Computed values

hydroxylated α-Al2O3(0001), with 15.3 bridging OH per nm², Ga atom (in CH3Ga; bonded to C, and to 3 O of the surface) of the adsorbed product of the step O-H* + O-GaMe2* → (O)2GaMe* + CH4 (earlier: GaMe3 binds at O-H and loses Me as CH4), coverage 0.73 per nm² | r2SCAN+rVV10 (remark: the product may have lower forms) | gallium–carbon bond length: 1.95 Å | shortest Ga–O_surf bond distance: 1.80 Å | length of the longest bond from gallium to surface oxygen: 1.99 Å | height h above the top non-H atom of the adsorbate-free slab: 0.8 Å
clean (10-10)-oriented GaN surface, C atom (bonded to 3 H and C; one of 2 alike) of intact adsorbed acetylacetone (enol), adsorbate coverage of 1.01 per nm² | PBEsol ΔSCF on r2SCAN+rVV10 geometries (remark: its lab check passed, but had no case like this; at best metastable, as a reacted form is lower) | C 1s core-level binding energy (CLBE, from the surface's pre-adsorption vacuum level, aligned to one measured peak): 289.54 eV
amorphous ternary oxide containing gallium and zinc in a mole ratio of 5 to 1, Ga atom (bonded to 5 O at 1.90 to 1.93 Å), sample 5, generated by quenching, no defect introduced | r²SCAN (remark: such values missed their lab check; a learned potential made the glass) | ⁷¹Ga C_Q: -14.7 MHz | asymmetry parameter of the nuclear quadrupole interaction: 0.41
an O vacancy near the interface of Al2SiO5 on GaN(0001), 3.7 Å into the amorphous Al2SiO5 from interface 2, the N face, (000-1), of GaN against Al2SiO5, at a site bonded to 1 Al + 1 Si, Fermi level at the VBM of GaN, against O2 molecules | HISS (remark: one site in one model; includes a wider rearrangement of the stack; not converged with the cell's size; not checked against measurements) | defect formation energy in charge state 0: 5.35 eV